r²SCAN+U run on LaBiMn4O12 (P-31m) finished: maximum magnetic moment on an individual atom = 2.55 μB, saturation magnetization = 0.00 T, energy change from FM to the most stable non-FM ordering = -7 meV per magnetic atom